DFT results

compound & symmetry & case & theory & result \\
\hline
cubic antiperovskite Ni$_{3}$CuN & - & (111) surface plane & r²SCAN & electron work function 5.3 eV \\
Cr$_{3}$B$_{2}$ & P4/mbm & (221) surface plane & r²SCAN & electron work function 4.5 eV \\
ZrGa & I4$_{1}$/amd & - & revTPSS & volumetric mass density 7.09 g cm⁻³; DOS at the Fermi level 0.51 per eV per atom \\
C$_{4}$N$_{5}$S$_{3}$ & P2$_{1}$/c & - & r2SCAN+rVV10 & magnetic moment per atom 0.0 μB per atom \\
RbCu$_{3}$O$_{4}$ & P4/mmm & - & r2SCAN+U+rVV10 & V/N 15 Å3/atom \\
LiAgCl2 & R-3m & (10-14) surface & r²SCAN & E$_{surf}$ 0.2 J m-2 \\
Cd$_{7}$Sb$_{2}$Te$_{4}$ & C2/c & - & G0W0 from r2SCAN (with r2SCAN's spin-orbit coupling added) & calculated G0W0+SOC direct band gap 0.78 eV; calculated energy of the minimum direct gap above E$_{g}$ in G₀W₀ with SO coupling 0.00 eV \\
Mg$_{2}$SnI$_{6}$ & P-31m & (2-1-12) surface plane & r2SCAN+rVV10 & E$_{surf}$ 0.2 J m-2 \\